Crystal  Case  Method  Remark  Result
a stack of SiO2 on 3C-SiC(001)  interface 2  hybrid DFT (HSE06)  one small model of the interface; this method missed its lab check  valence band offset (VBM of 3C-SiC less that of amorphous SiO2) 2.10 eV; conduction band offset (CBM of amorphous SiO2 less that of 3C-SiC) 3.15 eV
pseudomorphic In₀.₅Al₀.₅As/In₀.₅Ga₀.₅As(001) heterostructure  interface index 1  HISS  the alloy is an ordered stand-in; the same calculation in HSE06 missed its lab check  valence band offset (VBM of In0.5Ga0.5As less that of In0.5Al0.5As) 0.24 eV